Calculated properties

Hf₂ZrTiN₄ [I-4m2, tetragonal] | RPBE | calculated bandgap energy: 0.00 eV